Calculated properties

## cleavage of the CF₃–F bond in gas-phase CF₄
r2SCAN-D4//ωB97X-D3(BJ) results
remark: not checked against measurements
bond dissociation energy (BDE) at 0 K: 5.39 eV

## gas-phase reaction BBr3 → BBr2 + Br
ωB97M(2)//PBE0-D3(BJ) results
remark: not checked against measurements
molar enthalpy of reaction at 298 K: 415.6 kJ mol⁻¹

## orthorhombic Rh2 Si1 (space group Pnma, no. 62), Si excess of 0.2 at.%
RPBE + transition-state theory with r2SCAN vibrations results
remark: the same calculation in r2SCAN missed its lab check on diffusion in compounds; a lower path may exist
local Arrhenius slope at 300 °C, as an activation energy, of the net-transport (not tracer) diffusivity of Si in the a direction: 1.42 eV
log10 of the mass-transport (non-tracer) diffusion coefficient of Si along the a axis in cm²/s at 100 °C: -24.5
log10 of the mass-transport (non-tracer) diffusion coefficient of Si along the a axis in cm²/s at 300 °C: -17.8
log10 of the mass-transport (non-tracer) diffusion coefficient of Si along the a axis in cm²/s at 400 °C: -15.9

## amorphous In-Ga-Zn oxide (In:Ga:Zn = 1:3:6), Zn atom (bonded to 4 O; 1.87 Å from the defect) at an O vacancy (charge +2; the missing O was bonded to 1 Ga and 2 Zn; nearest metals Zn at 1.9 Å, Ga at 2.4 Å, Zn at 2.5 Å, Ga at 2.8 Å and Zn at 3.6 Å)
r2SCAN meta-GGA results
remark: not checked against measurements; a learned potential made the glass; without the cell's charged background, about 0.2 eV higher per unit of positive charge; with the core hole its sign may differ
Zn 1s binding energy shift without final-state effects, relative to the Zn average in the defect-free film: 0.77 eV
initial-state chemical shift of the Zn 1s XPS binding energy from the same atom's defect-free value: 0.18 eV